Simulation summary

## NaCo2InF8 (space group Cmmm)
r²SCAN+U shifted to the HSE06 gap results
RI at 589 nm (along a): 1.50
nb(589 nm): 1.49
refractive index along the c axis at 589 nm: 1.52